## Zn2MnO4 [P4122]
DFT (r2SCAN) results
maximum site-projected spin moment: 2.940 μ_B

## SnMnAg<sub>2</sub>S<sub>4</sub> [I-42m, no. 121], biaxially strained by +2% in the (001) plane, cell otherwise fixed
DFT (PBEsol) results
maximum site-projected spin moment: 4.149 μ_B
strain energy: 6.616 meV per atom
mean in-plane stress σ<sub>∥</sub> (positive = tensile): 2.398 GPa

## EuCoGe2 [Immm]
PBE+U results
maximum site-projected spin moment: 6.720 μ_B

## RuTiBa<sub>2</sub>O<sub>6</sub> [Fm-3m, no. 225]
DFT (PBE) results
remark: doubtful
maximum site-projected spin moment: 1.070 μ_B